Relaxed structures from a DFT study of interstitial H near the interface of Si3N4 on Si(111)

They can include metastable forms and reference structures, such as a clean host or a free molecule. Learned potentials proposed many of the starting structures, and made any amorphous part.

A periodic cell (H26N83Si172, net moment 1 μB), relaxed in r2SCAN:
281
Lattice="11.5491 0 0 0 13.3358 0 -0.9832 0.6514 26.3475" pbc="T T T"
Si 1.614 3.396 0.494
Si 7.431 6.513 0.453
Si 11.144 6.691 0.468
Si 3.618 6.931 0.569
Si 11.227 0.317 0.733
Si 5.278 3.606 0.704
Si 1.791 10.189 0.66
Si 5.689 10.215 0.716
Si 3.494 0.194 0.777
Si 9.322 10.243 0.925
Si 9.344 3.392 1.001
Si 7.494 0.19 1.149
Si 1.644 5.697 1.181
Si 11.319 9.007 1.261
Si 7.475 8.86 1.388
Si 5.445 5.768 1.528
Si 3.687 9.105 1.46
Si 1.575 12.402 1.496
Si 5.467 12.413 1.55
Si 3.485 2.392 1.573
Si 7.258 2.483 1.609
Si 9.324 5.673 1.595
Si 11.324 2.419 1.718
Si 9.435 12.425 1.805
Si 1.666 5.702 3.667
Si 11.32 9.023 3.718
Si 7.444 8.99 3.791
Si 3.632 9.062 3.819
Si 3.549 2.401 3.914
Si 7.376 2.427 3.947
Si 9.347 5.722 3.932
Si 5.508 5.756 3.89
Si 1.625 12.403 3.867
Si 5.478 12.418 3.891
Si 11.297 2.392 4.025
Si 9.42 12.397 4.085
Si 1.686 7.915 4.54
Si 3.559 4.631 4.635
Si 9.393 7.959 4.623
Si 3.564 11.279 4.618
Si 7.413 11.255 4.603
Si 1.662 1.267 4.742
Si 5.47 1.296 4.713
Si 9.322 1.312 4.748
Si 7.411 4.634 4.717
Si 11.311 4.639 4.654
Si 5.52 7.962 4.678
Si 11.326 11.216 4.69
Si 1.683 7.919 6.936
Si 3.577 4.611 7.022
Si 11.283 4.618 7.021
Si 9.369 7.949 6.986
Si 5.508 7.961 7.03
Si -0.244 11.276 7.029
Si 3.578 11.281 6.964
Si 7.399 11.283 6.977
Si 1.664 1.283 7.083
Si 5.485 1.295 7.062
Si 9.324 1.288 7.094
Si 7.431 4.623 7.06
Si 1.676 10.152 7.733
Si 9.339 10.181 7.716
Si -0.246 6.835 7.763
Si 3.594 6.818 7.803
Si 7.427 6.848 7.799
Si 5.486 10.189 7.804
Si -0.272 13.522 7.836
Si 3.58 13.474 7.811
Si 1.643 3.52 7.851
Si 5.516 3.518 7.864
Si 9.347 3.502 7.863
Si 7.382 13.499 7.854
Si 9.326 10.186 10.038
Si -0.245 6.824 10.112
Si 7.408 6.833 10.148
Si 1.668 10.183 10.06
Si 3.576 13.46 10.148
Si 1.631 3.527 10.228
Si 9.331 3.476 10.238
Si 3.618 6.792 10.171
Si 5.481 10.189 10.168
Si 7.359 13.497 10.241
Si -0.274 13.562 10.203
Si 5.549 3.511 10.251
Si -0.279 9.085 10.724
Si 3.588 2.359 10.839
Si 3.543 9.028 10.843
Si 9.34 12.394 10.836
Si 9.347 5.732 10.869
Si 7.429 9.067 10.858
Si 1.634 12.382 10.935
Si 1.675 5.764 11.011
Si -0.292 2.447 11.119
Si 5.538 5.726 11.11
Si 5.432 12.37 11.095
Si 7.427 2.351 11.166
Si -0.301 9.02 13.007
Si 3.592 2.356 13.133
Si 9.336 12.431 13.136
Si 9.347 5.748 13.185
Si 3.475 9.042 13.156
Si 7.413 9.099 13.18
Si 1.63 12.448 13.279
Si 1.777 5.813 13.399
Si 5.338 12.324 13.516
Si 7.451 2.297 13.648
Si -0.294 2.58 13.553
Si 5.595 5.74 13.553
Si 9.345 7.966 13.894
Si 1.651 1.36 14.048
Si 5.443 8.097 14.004
Si 7.403 11.308 13.97
Si 3.642 4.488 14.089
Si 1.527 8.068 14.083
Si -0.237 5.022 14.204
Si 10.796 10.953 14.215
Si 3.355 11.11 14.179
Si 9.54 1.093 14.303
Si 5.298 1.206 14.335
Si 7.624 4.638 14.342
H 9.624 10.432 14.991
H 7.555 11.173 15.447
N 9.64 8.071 15.627
N 5.389 8.664 15.64
N 0.271 11.342 15.62
N 3.54 3.884 15.693
N 1.944 1.472 15.754
H 7.091 2.154 15.792
N -0.492 5.833 15.828
N 1.014 8.463 15.796
N 3.027 10.45 15.828
N 9.87 13.601 15.856
N 8.102 4.806 16.033
H 9.294 8.953 15.992
N 4.772 1.224 16.073
H 6.116 8.274 16.238
Si 3.343 2.249 16.317
Si -0.41 7.584 16.325
Si 1.357 10.135 16.331
H 1.537 0.797 16.406
Si 9.734 5.001 16.629
Si 4.324 9.565 16.637
H -0.296 3.162 16.66
Si -0.534 12.454 16.682
N 7.149 2.257 16.805
N 10.277 3.374 16.839
Si 8.782 13.357 17.19
Si 7.109 3.948 17.262
Si 4.036 4.404 17.279
N 7.06 13.014 17.267
Si 5.949 1.15 17.373
N 5.641 4.638 17.508
H 3.246 7.627 17.523
H 8.187 7.866 17.568
H 3.536 12.437 17.586
H 1.999 5.423 17.676
N 5.241 10.568 17.681
N 9.709 11.915 17.659
N 3.671 8.507 17.806
N 0.676 13.097 17.778
N 3.268 2.882 17.896
N 2.94 5.536 18.039
N 1.01 10.416 18.031
Si 6.633 11.505 18.037
N 10.859 8.154 18.052
N 9.6 5.805 18.151
H 0.327 0.579 18.272
Si 9.649 2.715 18.277
N 9.393 1.042 18.427
Si 9.294 7.428 18.406
N 7.877 10.365 18.529
N 3.241 12.16 18.518
N 8.178 3.613 18.641
Si 1.576 11.949 18.729
H 10.129 5.378 18.904
N 5.142 1.432 19.017
Si 0.107 9.342 19.042
H 0.168 3.513 19.143
Si 9.272 11.22 19.132
Si 4.475 11.154 19.18
Si 4.456 8.376 19.311
N -0.588 2.899 19.42
N 6.15 8.119 19.372
H 7.347 1.071 19.546
Si 3.771 2.553 19.456
N 5.907 12.068 19.484
Si 7.37 9.257 19.68
Si 3.087 5.575 19.75
Si 8.708 0.669 19.941
H 1.653 1.708 19.921
N 8.499 7.774 20.004
N 10.366 10.161 20.008
Si 7.799 4.182 20.173
N 3.728 7.118 20.158
Si 5.599 13.584 20.172
N 4.072 4.157 20.276
N 6.614 5.418 20.289
N 4.147 9.814 20.272
N 8.617 12.331 20.309
N 1.204 9.002 20.358
N 2.449 1.972 20.496
N 1.533 6.109 20.535
Si 6.847 7.016 20.473
N 1.523 11.971 20.458
Si 2.219 7.686 20.834
H 9.103 7.874 20.828
N 9.293 4.526 20.935
Si 10.388 3.164 20.995
N 9.187 1.819 21.153
N 6.783 3.24 21.233
Si 5.515 4.414 21.224
N 7.22 9.94 21.217
N 4.388 12.959 21.271
Si 1.381 10.489 21.381
N 6.588 0.654 21.57
Si 2.787 12.511 21.63
Si 7.759 11.555 21.713
N 0.343 3.916 21.785
Si 10.229 10.109 21.787
Si 0.672 5.577 21.905
Si 7.626 1.964 21.972
Si 3.787 9.647 22.042
N 6.543 7.361 22.144
Si 2.082 1.956 22.209
N 2.761 10.934 22.348
N 2.746 8.257 22.381
Si 9.435 5.043 22.525
N -0.832 6.213 22.523
N 0.165 10.44 22.523
Si 6.622 8.981 22.55
N 9.139 11.178 22.603
Si 5.506 13.142 22.576
N 9.623 8.705 22.761
N 2.436 13.675 22.777
N 5.192 4.995 22.867
N 6.549 11.896 23.012
H 2.614 5.487 23.106
N 5.097 9.552 23.073
N 0.606 1.921 23.19
N 3.342 2.697 23.246
N 8.061 5.511 23.321
N 1.694 5.888 23.288
N 9.961 3.626 23.414
Si 6.463 6.119 23.388
Si 0.109 3.527 23.49
N 7.825 1.91 23.669
Si 10.495 7.482 23.653
Si 1.986 7.548 23.779
Si 8.922 9.933 23.795
Si 3.311 1.08 24.033
Si 4.398 3.86 23.999
N 4.977 13.916 24.015
N 0.438 8.213 24.139
N 7.306 9.54 24.087
Si 5.96 10.66 24.077
Si 0.211 9.953 24.182
Si 6.369 1.539 24.561
Si 9.132 2.678 24.59
Si 0.595 1.711 24.9
N 5.615 2.999 24.869
N 10.191 10.182 24.909
Si 8.358 5.709 25.003
H 3.924 7.965 24.971
H 2.057 11.187 24.98
N 9.688 6.881 25.13
N 0.644 3.491 25.164
H 6.299 3.676 25.207
N 6.734 6.457 25.152
N 2.974 7.664 25.175
H 4.956 12.264 25.22
H 3.337 5.551 25.321
N 1.152 10.84 25.272
H 10.153 11.114 25.305
N 2.172 0.998 25.386
N 10.357 1.473 25.353
N 3.87 4.692 25.39
N 5.066 11.26 25.379
N 8.541 4.043 25.599
H 7.675 13.334 25.603
H 8.147 11.288 25.836
N 7.079 0.774 25.865

A periodic cell (H26N83Si172, net moment 1 μB), relaxed in r2SCAN:
281
Lattice="11.5491 0 0 0 13.3358 0 -0.9832 0.6514 26.3475" pbc="T T T"
Si 7.438 6.517 0.446
Si 1.619 3.404 0.512
Si 11.154 6.702 0.475
Si 3.627 6.949 0.573
Si 11.22 0.321 0.732
Si 5.288 3.622 0.7
Si 1.788 10.201 0.671
Si 5.689 10.218 0.718
Si 3.496 0.202 0.775
Si 9.322 10.251 0.931
Si 9.369 3.389 0.961
Si 7.49 0.197 1.147
Si 1.655 5.708 1.181
Si 11.321 9.016 1.28
Si 7.478 8.865 1.388
Si 5.452 5.781 1.526
Si 3.688 9.12 1.467
Si 1.577 12.415 1.498
Si 5.469 12.419 1.549
Si 3.5 2.401 1.57
Si 7.277 2.497 1.587
Si 9.332 5.67 1.575
Si 11.334 2.422 1.718
Si 9.433 12.436 1.806
Si 1.679 5.713 3.664
Si 11.329 9.035 3.727
Si 7.453 9 3.792
Si 3.641 9.077 3.825
Si 3.566 2.414 3.914
Si 7.397 2.446 3.93
Si 9.36 5.728 3.919
Si 5.521 5.772 3.889
Si 1.635 12.42 3.87
Si 5.489 12.43 3.89
Si 11.31 2.403 4.027
Si 9.429 12.412 4.086
Si 1.699 7.924 4.535
Si 3.575 4.645 4.627
Si 11.326 4.651 4.645
Si 9.404 7.965 4.612
Si 3.577 11.294 4.612
Si 7.426 11.266 4.596
Si 1.679 1.281 4.74
Si 5.496 1.312 4.698
Si 9.335 1.327 4.742
Si 7.426 4.647 4.705
Si 5.531 7.976 4.677
Si 11.338 11.232 4.685
Si 1.704 7.928 6.929
Si 5.523 1.316 7.049
Si -0.245 4.635 7.013
Si 3.599 4.626 7.013
Si 7.452 4.641 7.049
Si 5.526 7.977 7.031
Si 9.387 7.959 6.979
Si -0.225 11.293 7.023
Si 3.598 11.299 6.955
Si 7.42 11.298 6.971
Si 1.688 1.298 7.085
Si 9.345 1.307 7.09
Si 1.699 10.162 7.706
Si 9.361 10.193 7.699
Si -0.254 0.201 7.826
Si 1.666 3.537 7.838
Si 5.54 3.538 7.846
Si 3.616 6.83 7.798
Si -0.225 6.85 7.753
Si 7.448 6.862 7.789
Si 5.507 10.208 7.792
Si 3.623 13.495 7.786
Si 9.37 3.522 7.851
Si 7.413 13.51 7.851
Si 1.699 10.196 10.028
Si 9.359 10.196 10.022
Si -0.218 6.843 10.104
Si 7.433 6.849 10.14
Si 3.645 13.488 10.12
Si 1.659 3.548 10.215
Si 5.576 3.54 10.233
Si 9.36 3.501 10.227
Si 3.646 6.805 10.17
Si 5.506 10.211 10.157
Si 7.407 13.503 10.245
Si -0.242 13.575 10.198
Si -0.242 9.103 10.708
Si 3.622 2.383 10.812
Si 3.57 9.046 10.824
Si 7.456 9.086 10.827
Si 1.707 12.413 10.845
Si 9.375 5.756 10.862
Si 9.384 12.387 10.852
Si 1.7 5.781 11.002
Si 7.454 2.373 11.126
Si -0.262 2.465 11.099
Si 5.572 5.743 11.113
Si 5.486 12.383 11.104
Si -0.272 9.124 12.998
Si 3.609 2.39 13.109
Si 3.489 9.072 13.138
Si 7.408 9.098 13.147
Si 9.388 5.822 13.182
Si 9.386 12.357 13.17
Si 1.687 12.471 13.177
Si 1.798 5.845 13.394
Si -0.277 2.594 13.534
Si 5.412 12.345 13.549
Si 7.482 2.342 13.593
Si 5.628 5.753 13.571
Si 9.377 8.063 13.856
Si -0.19 11.306 13.88
Si 1.676 1.372 14
Si 5.443 8.115 13.998
Si 7.463 11.266 14.011
Si 3.659 4.513 14.084
Si 1.533 8.107 14.065
Si 9.532 1.091 14.218
Si -0.221 5.063 14.203
Si 3.393 11.152 14.162
Si 5.327 1.255 14.299
Si 7.686 4.662 14.341
H 7.66 11.065 15.489
N 9.67 8.204 15.586
N 5.383 8.744 15.617
N 0.133 11.341 15.631
N 1.959 1.438 15.72
H 7.138 2.045 15.749
N 3.522 3.903 15.691
N -0.495 5.886 15.843
N 1.02 8.498 15.788
N 2.986 10.505 15.814
N 9.745 13.672 15.863
N 8.21 4.708 16.046
H 9.311 9.07 15.973
N 4.801 1.322 16.05
H 6.153 8.44 16.209
Si 3.316 2.267 16.294
Si -0.414 7.643 16.306
Si 1.303 10.18 16.314
H 1.529 0.775 16.364
Si 4.286 9.608 16.616
H -0.168 3.158 16.7
Si 9.822 4.987 16.686
Si 10.903 12.515 16.664
N 7.344 2.046 16.761
Si 8.492 0.587 17.039
N 10.441 3.397 16.993
H 9.215 11.079 16.987
Si 7.263 3.833 17.257
Si 4.091 4.343 17.27
N 6.999 13.023 17.266
Si 5.872 1.124 17.381
N 5.727 4.329 17.453
H 3.252 7.652 17.49
H 8.199 7.829 17.535
H 3.477 12.404 17.546
H 2.161 5.539 17.59
N 9.731 11.693 17.611
N 5.209 10.604 17.667
N 3.66 8.533 17.787
N 0.563 13.094 17.797
N 3.239 2.869 17.886
N 3.077 5.542 18.028
N 10.843 8.172 18.04
N 0.997 10.425 18.025
Si 6.609 11.517 18.041
N 9.608 5.793 18.198
H 0.298 0.613 18.277
N 9.432 1.009 18.418
Si 9.818 2.691 18.406
Si 9.297 7.423 18.406
N 7.845 10.36 18.524
N 3.198 12.192 18.5
N 8.274 3.525 18.654
Si 1.528 11.958 18.72
N 5.125 1.432 19.004
H 10.117 5.388 18.977
Si 0.096 9.351 19.036
Si 4.438 11.179 19.169
Si 9.246 11.187 19.166
Si 4.443 8.396 19.293
Si 3.748 2.564 19.448
H 0.277 3.378 19.383
N 6.135 8.107 19.355
H 7.348 1.059 19.513
N 5.885 12.072 19.483
N -0.502 2.772 19.611
Si 3.116 5.589 19.745
Si 7.345 9.246 19.673
Si 8.697 0.647 19.926
H 1.698 1.588 19.937
N 8.488 7.78 19.991
N 10.349 10.145 20.027
Si 7.842 4.154 20.165
N 6.65 5.398 20.248
N 3.728 7.141 20.153
Si 5.562 13.58 20.169
N 4.092 4.16 20.256
N 1.193 9.006 20.349
N 4.134 9.832 20.254
N 8.605 12.317 20.303
N 2.45 1.991 20.49
N 1.552 6.105 20.528
Si 6.843 7.002 20.456
N 1.497 11.977 20.451
Si 2.216 7.695 20.829
H 9.086 7.891 20.818
N 9.334 4.499 20.925
N 9.156 1.764 21.166
Si 10.387 3.091 21.169
N 6.801 3.227 21.209
Si 5.54 4.404 21.204
N 7.203 9.931 21.206
N 4.358 12.948 21.256
Si 1.366 10.491 21.378
N 6.553 0.647 21.549
Si 2.755 12.524 21.628
Si 7.744 11.538 21.718
N 0.439 3.912 21.837
Si 10.224 10.093 21.801
Si 0.722 5.576 21.927
Si 7.602 1.934 21.965
Si 3.777 9.665 22.028
N 6.539 7.347 22.125
Si 2.056 1.999 22.207
N 2.747 10.948 22.339
N 2.74 8.28 22.369
Si 9.45 5.058 22.501
N -0.799 6.198 22.536
Si 6.607 8.968 22.541
N 0.158 10.443 22.526
N 9.123 11.16 22.602
Si 5.479 13.132 22.565
N 5.214 4.983 22.846
N 9.622 8.689 22.76
N 2.417 13.702 22.755
N 6.533 11.892 23
H 2.663 5.53 23.121
N 5.088 9.552 23.055
N 0.583 1.907 23.199
N 3.324 2.715 23.244
N 9.968 3.547 23.291
N 8.087 5.522 23.306
N 1.738 5.921 23.297
Si 6.478 6.11 23.382
Si 0.135 3.528 23.515
N 7.806 1.889 23.657
Si 10.511 7.479 23.66
Si 2.005 7.579 23.785
Si 8.912 9.915 23.799
Si 3.289 1.09 24.021
Si 4.399 3.865 23.992
N 4.954 13.916 23.994
N 0.447 8.224 24.136
N 7.292 9.527 24.074
Si 5.95 10.653 24.072
Si 0.208 9.961 24.191
Si 6.352 1.524 24.558
Si 9.134 2.648 24.55
Si 0.573 1.694 24.907
N 5.607 2.99 24.853
N 10.182 10.169 24.903
Si 8.378 5.714 24.998
H 3.937 8.018 24.982
H 2.046 11.203 24.988
N 6.747 6.45 25.137
N 9.702 6.886 25.128
N 0.62 3.49 25.176
H 6.285 3.663 25.208
N 2.99 7.705 25.176
H 4.951 12.258 25.216
N 10.341 1.459 25.336
H 3.364 5.576 25.311
N 1.14 10.857 25.276
H 10.133 11.088 25.328
N 2.161 1 25.379
N 3.89 4.712 25.378
N 5.056 11.254 25.37
N 8.594 4.036 25.548
H 7.662 13.319 25.601
H 8.147 11.286 25.836
N 7.058 0.755 25.855

A periodic cell (H26N83Si172, net moment 1 μB), relaxed in r2SCAN:
281
Lattice="11.5491 0 0 0 13.3358 0 -0.9832 0.6514 26.3475" pbc="T T T"
Si 1.605 3.393 0.501
Si 7.42 6.514 0.459
Si 11.137 6.693 0.474
Si 3.609 6.933 0.575
Si 11.216 0.315 0.738
Si 5.269 3.607 0.711
Si 1.779 10.19 0.666
Si 5.679 10.213 0.721
Si 3.488 0.192 0.776
Si 9.313 10.243 0.933
Si 9.34 3.389 0.997
Si 7.484 0.189 1.153
Si 1.636 5.695 1.183
Si 11.311 9.006 1.277
Si 7.467 8.86 1.392
Si 5.435 5.769 1.532
Si 3.677 9.107 1.464
Si 1.568 12.404 1.499
Si 3.478 2.389 1.577
Si 7.254 2.483 1.61
Si 9.316 5.67 1.592
Si 5.46 12.412 1.554
Si 11.318 2.416 1.722
Si 9.427 12.426 1.81
Si 1.664 5.699 3.668
Si 11.318 9.024 3.727
Si 7.441 8.99 3.796
Si 3.629 9.063 3.823
Si 3.549 2.399 3.92
Si 7.378 2.428 3.95
Si 9.347 5.72 3.931
Si 5.506 5.758 3.894
Si 1.625 12.405 3.871
Si 5.478 12.418 3.896
Si 11.298 2.389 4.03
Si 9.419 12.399 4.091
Si 1.686 7.912 4.537
Si 3.561 4.63 4.633
Si 11.312 4.636 4.649
Si 9.392 7.957 4.619
Si 3.566 11.28 4.614
Si 7.416 11.254 4.603
Si 1.664 1.265 4.747
Si 5.476 1.295 4.714
Si 7.413 4.634 4.712
Si 5.519 7.963 4.679
Si 11.328 11.219 4.689
Si 9.323 1.313 4.754
Si 1.691 7.916 6.934
Si -0.258 4.613 7.014
Si 3.587 4.609 7.018
Si 9.376 7.946 6.984
Si 5.513 7.962 7.032
Si -0.234 11.279 7.029
Si 3.59 11.284 6.957
Si 7.411 11.284 6.978
Si 1.675 1.279 7.092
Si 5.503 1.296 7.065
Si 9.333 1.292 7.103
Si 7.441 4.626 7.054
Si -0.237 6.829 7.747
Si 1.692 10.151 7.713
Si 9.353 10.179 7.708
Si 1.655 3.518 7.841
Si 3.602 6.815 7.798
Si 7.436 6.848 7.789
Si 5.497 10.192 7.795
Si -0.264 13.52 7.838
Si 3.603 13.474 7.805
Si 5.531 3.521 7.853
Si 9.357 3.508 7.862
Si 7.399 13.496 7.859
Si 1.695 10.184 10.038
Si 9.353 10.18 10.031
Si -0.233 6.806 10.092
Si 7.42 6.833 10.138
Si 3.623 13.466 10.143
Si 1.651 3.522 10.216
Si 5.575 3.517 10.236
Si 9.345 3.487 10.239
Si 3.632 6.785 10.167
Si 5.5 10.194 10.159
Si -0.258 13.56 10.212
Si 7.391 13.494 10.251
Si -0.242 9.065 10.675
Si 3.62 2.367 10.814
Si 3.566 9.026 10.824
Si 7.449 9.067 10.828
Si 9.357 5.743 10.874
Si 1.682 12.394 10.889
Si 9.366 12.375 10.855
Si 1.688 5.754 10.995
Si -0.275 2.452 11.104
Si 5.558 5.724 11.101
Si 5.474 12.363 11.108
Si 7.45 2.356 11.155
Si -0.234 9.065 12.958
Si 3.626 2.37 13.107
Si 3.5 9.045 13.139
Si 7.408 9.099 13.147
Si 9.359 5.839 13.196
Si 9.368 12.367 13.173
Si 1.701 12.483 13.241
Si 1.781 5.794 13.385
Si -0.296 2.587 13.534
Si 5.612 5.735 13.547
Si 5.416 12.332 13.549
Si 7.477 2.322 13.633
Si -0.197 11.262 13.762
Si 9.391 8.101 13.858
Si 1.679 1.41 14.005
Si 5.455 8.085 13.994
Si 7.46 11.255 14.021
Si 3.658 4.491 14.083
Si 1.56 8.043 14.056
Si -0.255 5.051 14.199
Si 3.409 11.123 14.161
Si 9.542 1.083 14.273
Si 5.323 1.226 14.328
Si 7.655 4.669 14.347
H 7.662 11.049 15.49
N 9.782 8.393 15.556
N 5.382 8.66 15.634
N -0.015 11.061 15.634
N 1.955 1.48 15.723
N 3.535 3.893 15.691
H 7.112 2.132 15.789
N -0.547 5.883 15.836
N 1.066 8.391 15.805
H 10.78 10.363 15.798
N 3.01 10.46 15.823
N 9.855 13.601 15.854
N 4.778 1.242 16.066
N 8.115 4.807 16.053
H 9.051 8.778 16.137
H 6.083 8.247 16.247
H 1.645 0.694 16.291
Si 3.347 2.259 16.305
Si -0.417 7.613 16.322
Si 1.412 10.013 16.361
Si 4.325 9.562 16.633
H -0.281 3.149 16.661
Si 9.742 4.991 16.658
Si -0.615 12.447 16.671
N 7.179 2.228 16.803
N 10.301 3.372 16.865
Si 8.75 13.389 17.193
Si 7.123 3.925 17.264
Si 4.038 4.398 17.278
N 7.043 13.007 17.256
Si 5.941 1.152 17.368
N 5.647 4.599 17.506
H 3.256 7.615 17.509
H 8.241 7.776 17.529
H 3.539 12.411 17.567
N 0.715 13.005 17.638
H 2.012 5.439 17.665
N 5.234 10.566 17.675
N 9.67 11.913 17.66
N 3.656 8.508 17.797
N 3.256 2.878 17.89
H 0.551 0.61 17.987
N 2.95 5.538 18.038
N 0.996 10.378 18.014
Si 6.627 11.498 18.029
N 10.849 8.139 18.057
N 9.625 5.767 18.2
Si 9.667 2.708 18.302
N 9.403 1.033 18.437
Si 9.312 7.382 18.449
N 7.866 10.345 18.519
N 3.239 12.147 18.5
N 8.183 3.594 18.648
Si 1.58 11.913 18.697
N 5.134 1.429 19.009
H 10.121 5.317 18.962
Si 0.089 9.322 19.055
Si 9.25 11.209 19.137
H 0.157 3.523 19.192
Si 4.474 11.153 19.183
Si 4.443 8.373 19.307
N 6.138 8.105 19.359
H 7.343 1.058 19.534
Si 3.759 2.55 19.451
N -0.585 2.887 19.457
N 5.906 12.064 19.475
Si 7.351 9.248 19.677
Si 3.082 5.57 19.752
Si 8.702 0.661 19.946
H 1.611 1.784 19.913
N 8.486 7.768 20.005
N 10.354 10.153 20.003
Si 7.795 4.169 20.178
N 3.719 7.117 20.156
Si 5.595 13.583 20.163
N 4.067 4.153 20.271
N 6.609 5.406 20.285
N 4.14 9.811 20.263
N 8.601 12.32 20.306
N 1.193 8.994 20.356
N 1.506 11.961 20.423
N 2.432 1.969 20.485
N 1.528 6.103 20.538
Si 6.825 7.005 20.475
Si 2.211 7.68 20.839
H 9.078 7.88 20.838
N 9.287 4.518 20.939
Si 10.378 3.148 21.035
N 9.172 1.804 21.161
N 6.774 3.23 21.233
Si 5.507 4.405 21.227
N 7.202 9.932 21.21
N 4.376 12.953 21.249
Si 1.364 10.489 21.372
N 6.577 0.645 21.562
Si 2.771 12.52 21.607
Si 7.74 11.547 21.713
N 0.355 3.909 21.798
Si 10.216 10.104 21.79
Si 0.673 5.572 21.917
Si 7.611 1.953 21.977
Si 3.773 9.65 22.038
N 6.525 7.355 22.14
Si 2.062 1.964 22.204
N 2.747 10.942 22.323
N 2.735 8.263 22.378
Si 9.426 5.043 22.528
N -0.836 6.206 22.526
Si 6.603 8.975 22.549
N 0.153 10.444 22.517
N 9.121 11.17 22.597
Si 5.488 13.136 22.567
N 9.612 8.699 22.753
N 2.423 13.678 22.757
N 5.183 4.99 22.866
N 6.53 11.889 23.003
H 2.615 5.493 23.118
N 5.081 9.553 23.067
N 0.589 1.909 23.191
N 3.325 2.696 23.241
N 8.054 5.515 23.321
N 1.695 5.896 23.292
N 9.949 3.603 23.387
Si 6.453 6.113 23.394
Si 0.101 3.518 23.499
N 7.81 1.898 23.67
Si 10.487 7.48 23.656
Si 1.981 7.555 23.785
Si 8.908 9.925 23.794
Si 3.292 1.076 24.025
Si 4.383 3.856 24.002
N 4.958 13.912 23.999
N 0.43 8.218 24.129
N 7.29 9.534 24.079
Si 5.946 10.657 24.078
Si 0.2 9.957 24.183
Si 6.352 1.528 24.562
Si 9.121 2.668 24.587
Si 0.579 1.7 24.903
N 5.599 2.989 24.863
N 10.178 10.174 24.899
Si 8.351 5.71 25.009
H 3.917 7.975 24.979
H 2.042 11.195 24.986
N 9.68 6.884 25.128
N 0.629 3.484 25.165
H 6.277 3.664 25.216
N 6.724 6.456 25.151
N 2.967 7.675 25.177
H 4.949 12.261 25.225
N 10.342 1.466 25.35
H 3.327 5.548 25.325
N 1.136 10.845 25.272
H 10.133 11.092 25.323
N 2.16 0.99 25.38
N 3.862 4.69 25.391
N 5.051 11.256 25.377
N 8.541 4.039 25.59
H 7.665 13.329 25.607
H 8.141 11.282 25.839
N 7.056 0.76 25.863
